First-principles data

| Compound | Symmetry | Case | Functional | Distance from He to its nearest atom (in the bulk) [Å] | Hirshfeld moment of He (in the bulk) [μB] |
|---|---|---|---|---|---|
| hexagonal Co (cobalt) | No. 194 | interstitial He at the prismatic ⟨a⟩ edge dislocation, Burgers vector b = 1/3⟨11-20⟩, dislocation line ∥ [0001], glide plane (1$\bar{1}$00), defect spacing along the line 8.2 Å | RPBE | 1.72 | 0.01 |